DFT results

Calculations on the etch step *Zn + *SH + HCl(g) → *Zn-Cl + H2S(g) (HCl turning SH into H2S; once the site has reacted with 1 HCl) on bare zinc-blende ZnS(110) (1.22 nm² cell) with r2SCAN+rVV10 yield a Bader atomic charge of the reacting sulfur atom in the transition-state structure of -0.30 e, a Bader atomic charge of the reacting chlorine atom in the transition-state structure of -0.56 e and a Bader atomic charge of the reacting hydrogen atom in the transition-state structure of 0.30 e.